## Ta3Ag (Pm-3n)
r2SCAN results
remark: without LO-TO splitting
highest-frequency Γ mode without LO–TO splitting: 227 cm⁻¹